{"formula": "diamond cubic Si", "sg": "Fd-3m", "case": "Al on Si's site next to Ga on Si's site, charge -1, spin 1/2, about C3v symmetry, nucleus: Si with 3 Si at 2.34 to 2.36 Å and 1 Ga at 2.37 Å, 2.37 Å from the atom with the most spin, mean of 3 alike", "xc": "DD-PBE0 on HSE06 geometries", "remark": "the isotropic part lacks core polarization", "²⁹Si isotropic hyperfine coupling constant [MHz]": -3.48, "silicon-29 dipolar hyperfine coupling constant (A∥ − A_iso)/2 [MHz]": -3.01}